W8MgBa7N24 in P1, (10-1) face / r2SCAN meta-GGA (remark: perhaps lowered by a distortion) / surface energy 0.8 J/m2
Tc2Ge in I4/mmm, (103) face / r2SCAN meta-GGA / surface energy 1.8 J/m2
Al2TeO6 in P42/mnm, (100) surface / r2SCAN meta-GGA / surface energy 1.7 J/m2
Au2TlBi2 in P4/nmm, (201) surface / r²SCAN+rVV10 (remark: perhaps lowered by a distortion) / surface energy 0.5 J/m2
zabuyelite (dilithium carbonate) in C2/c, (001) face / r²SCAN+rVV10 / surface energy 0.4 J/m2
MoPt2-type Ni2V, (110) face, no spin / r²SCAN+rVV10 / surface energy 2.9 J/m2
Ru2NbSc in Fm-3m, (211) face / r2SCAN meta-GGA / surface energy 2.7 J/m2
Pd5Si in C2/m, (011) face / r2SCAN meta-GGA / surface energy 1.5 J/m2
CuTi3 in P4/mmm, (110) face / r2SCAN meta-GGA / surface energy 2.0 J/m2
SnZr2N in P63/mmc, (10-11) face / r2SCAN meta-GGA / surface energy 1.4 J/m2
D8m Cr5Si3, (211) face, no spin / DFT (PBEsol) / surface energy 2.8 J/m2
Au4Pd4Sc in I4/mmm, (001) face / r2SCAN meta-GGA / surface energy 1.4 J/m2
HfGe2O6 in C2/c, (110) face / r2SCAN meta-GGA / surface energy 0.9 J/m2
CaTe2O5 in P21/c, (100) surface / r²SCAN+rVV10 / surface energy 0.5 J/m2
Bi4La5Se in Immm, (010) face / r²SCAN+rVV10 / surface energy 0.6 J/m2
Sc4V23NiGe24 in C2, (010) surface, no spin / DFT (PBEsol) / surface energy 1.8 J/m2
RhFe7 in Im-3m, (321) face / r2SCAN meta-GGA / surface energy 2.6 J/m2
AgAlSeS in Cc, (110) surface / r²SCAN+rVV10 / surface energy 0.6 J/m2
MnV3Ta2 in R-3m, (10-14) face, no spin / DFT (PBEsol) / surface energy 3.5 J/m2
AlRh3Y2 in R-3m, (21-31) face / r²SCAN+rVV10 / surface energy 1.9 J/m2
D8m pentavanadium trisilicide, (101) face / r2SCAN meta-GGA / surface energy 2.5 J/m2
InZnAsTe in R3m, (11-20) face / r2SCAN meta-GGA / surface energy 0.5 J/m2
thallium antimony ditelluride in R-3m, (0001) face / r2SCAN meta-GGA / surface energy 0.2 J/m2
InMg3 in R-3m, (0001) face / r2SCAN meta-GGA / surface energy 0.6 J/m2